Simulation summary

Formula; Space group; System; Functional; Remark; Result
HfSiO4; I41/amd; vacancy of O next to interstitial H, charge 0, spin 1/2, about Cs symmetry, nucleus: Hf with 7 O at 2.10 to 2.31 Å and 1 H at 2.33 Å, 3.66 Å from the atom with the most spin; r2SCAN on HSE06 geometries; this charge is never the stable one; spin-up minus spin-down electron count in the atom's Voronoi cell 0.191 electrons
(101)-oriented α-cristobalite SiO2 with a single-silanol surface concentration of 4.9 × 10¹⁴ cm⁻²; -; S atom (bonded to O and Si of the surface) of reacted atomic S (turned into HOS (with OH from the slab, on Si)), adsorbed at an areal density of 0.61/nm²; HSE06 ΔSCF on r2SCAN+rVV10 geometries; "its lab check passed, but had no case like this; other products may be lower"; S 2p3/2 binding energy (referenced to the vacuum level of the adsorbate-free surface, calibrated to one measured line) 169.64 eV
reaction acac* → CH3C(CH)O* + CH3CO* on Al-terminated RuAl(100); -; acac: acetylacetonate; r2SCAN+rVV10//rev-vdW-DF2; "the same calculation in rev-vdW-DF2 missed its lab check; the top lies below the separated reactants or products"; reaction barrier measured from the adsorbed reactant 0.45 eV
Al; Fm-3m; Al-site Sn at the energy barrier top for 1/6[11-2] shear on (111); RPBE on r2SCAN geometries; not checked against measurements; E_seg at the site nearest the fault plane, negative for binding -0.144 eV
the gas-phase reaction Zr(MeCp)2Me(OMe) + HF → Zr(MeCp)MeF(OMe) + MeCpH; -; -; ωB97M(2)//PBE0-D3(BJ); "not checked against measurements; the barrier from the reactants' complex may be much higher"; ΔH‡ (298 K), one step, relative to separated reactants 59.6 kJ mol⁻¹
HF-mediated Al–N bond scission in the AlN model cluster Al(OH)2(H2O)-NHAl(OH)2(H2O) in water; -; 3 additional explicit waters, etchant concentration 1 mol/L, via initial coordination of the entering group to the metal; PBE0-D3(BJ)/SMD//B3LYP-D4; "this method missed its lab check; the change with temperature is unreliable; the metal has fewer neighbors than in many solids, so may react far more easily than its film; the metal may hold too few waters; ωB97M-V's barriers on metals are below measured ones; forms with a further bridge, which can be much lower, were left out"; log10 of the per-bond transition state theory rate in s⁻¹ at 80 °C in 1 M etchant 5.1
reaction Al(dmap)(CH3)* → Al(dmap)* + CH3* on Ni(111); -; dmap: 1-dimethylamino-2-propoxide; harmonic transition-state theory on rev-vdW-DF2; this method missed its lab check on barriers; "base-10 logarithm of the forward reaction rate constant in s⁻¹ at 200 °C 9.2; base-10 logarithm of the forward reaction rate constant in s⁻¹ at 300 °C 9.8; base-10 logarithm of the forward reaction rate constant in s⁻¹ at 400 °C 10.2; log10 of the reverse reaction rate per site in s⁻¹ at unit coverages and 300 °C 7.0"
β-Si3N4(0001) with 6.0 NH2 and 6.0 NH per nm²; -; reaction N-H* + ZnEt2 → N-ZnEt* + C2H6 (first ligand exchange), 1.50 nm² cell; r2SCAN+rVV10; this method missed its lab check on barriers; "activation energy from the adsorbed state 1.28 eV; transition-state energy relative to the separated reactants 0.53 eV; backward barrier from the adsorbed products 1.78 eV; energetic span δE, max(E_j − E_i) with state j after state i, desorption included 1.28 eV"